When orthorhombic MgGeF4 (Pmn2_1) is calculated with rev-vdW-DF2, the energy of formation is -2.8 eV per atom.

When tetragonal MnCoSn4 (I422) (biaxially strained by +1.5% in the (110) plane) is calculated with MACE-MPA-0 (machine-learned potential), the energy relative to the unstrained cell is 4.109 meV/atom and the mean in-plane stress, positive in tension is 2.176 GPa.